{"compound": "Ga5N2P2Sb", "space_group": "R3m", "method": "AM05", "remark": "doubtful", "density of states within about 0.2 eV of the Fermi level [states/eV per atom]": 0.173}
{"compound": "Ta2TiSi2C5", "space_group": "P3m1", "method": "LDA", "density of states within about 0.2 eV of the Fermi level [states/eV per atom]": 0.344}
{"compound": "PbSn7O12", "space_group": "P1", "method": "LDA", "mean electron effective mass [electron masses]": 0.90}
{"compound": "NbY6S12", "space_group": "R-3", "method": "r2SCAN", "formation energy [eV per atom]": -2.03}
{"compound": "In4AlGaN6", "space_group": "Pm", "system": "+2% uniaxial strain along [100], other dimensions held", "method": "DD-r2SCANH", "theoretical band gap [eV]": 1.31}
{"compound": "PbSrNa2Cl6", "space_group": "R3", "method": "DD-RSH-CAM+SOC", "theoretical smallest direct gap [eV]": 6.353}
{"compound": "TiNb2CN2", "space_group": "I4/mmm", "method": "PBEsol", "lowest optical phonon at the zone centre (negative if imaginary) [cm⁻¹]": 135.5}
{"compound": "K2HgSe", "space_group": "Fm-3m", "method": "PET-MAD-S 1.6 (machine-learned potential)", "volume [Å³ per atom]": 31.1}
{"compound": "Cu4ZrS4", "space_group": "I-42m", "system": "+1.6% biaxial strain in the (110) plane", "method": "r2SCAN", "lattice constant a [Å]": 5.557, "lattice constant c [Å]": 10.91, "density [g/cm³]": 4.669, "mean distance to the nearest neighbour [Å]": 2.344, "shortest distance from Zr to its first shell of neighbours [Å]": 2.405, "longest distance from Zr to its first shell of neighbours [Å]": 2.421}
{"compound": "InSbTe3", "space_group": "Cm", "method": "r2SCAN+D3(BJ)", "volume [Å³ per atom]": 32.1}
{"compound": "BiTeS", "space_group": "C2/m", "method": "LDA", "remark": "without LO-TO splitting", "highest zone-center phonon frequency [cm⁻¹]": 192}
{"compound": "ordered Ge0.25Si0.75", "space_group": "P3m1", "method": "r2SCAN", "lowest optical phonon at the zone centre (negative if imaginary) [cm⁻¹]": 56.15}
{"compound": "A15 SnV3", "system": "uniaxially strained by -1.5% along [110], zero transverse strain", "method": "PET-MAD-S 1.6 (machine-learned potential)", "lowest optical phonon at the zone centre (negative if imaginary) [cm⁻¹]": 81.25}
{"compound": "Ni8CrV", "space_group": "P4/m", "method": "PBEsol", "density of states within about 0.2 eV of the Fermi level [states/eV per atom]": 1.307}
{"compound": "CaLi2Br4", "space_group": "C2/m", "method": "r2SCAN+D3(BJ)-ATM", "static dielectric constant": 5.6}
{"compound": "MoPt2-type VPt2", "space_group": "Immm", "system": "+2% biaxial strain in the (001) plane, other dimensions held", "method": "r2SCAN", "mean distance to the nearest neighbour [Å]": 2.714, "shortest distance from Pt to its first shell of neighbours [Å]": 2.702, "longest distance from Pt to its first shell of neighbours [Å]": 2.834}